Simulation summary

Formula & Case & Functional & Remark & Isotropic ¹⁷⁷Hf hyperfine coupling a [MHz] & Axial ¹⁷⁷Hf hyperfine coupling b (A∥ = a + 2b) [MHz] \\
\hline
baddeleyite-type HfO$_2$ & W-S pair (W$_\text{Hf}$–S$_\text{O}$), charge -1, spin 3/2, on the O site with 3 Hf at a mean 2.08 Å, about C1 symmetry, nucleus: Hf with 6 O at 2.09 to 2.21 Å and 1 S at 2.40 Å, 4.39 Å from the atom with the most spin & DD-PBE0 on HSE06 geometries & hardly checked against measurements for such a metal; the isotropic part lacks core polarization & 8.88 & 0.55 \\